Calculated properties

## (001)-stacked superlattice of MgO and ZnO, both in the sodium chloride structure, P4/mmm phase, 1/1 cation-layer periodicity, no external stress
r²SCAN+rVV10 results
remark: not checked against measurements
average length of the bonds to magnesium: 2.113 angstrom
shortest Mg–X bond (X = any bonded atom): 2.111 angstrom
Mg effective coordination number: 6
maximum displacement of magnesium atoms from their ideal sites: 0.00 angstrom
average length of the bonds to zinc: 2.113 angstrom
shortest Zn–X bond (X = any bonded atom): 2.111 angstrom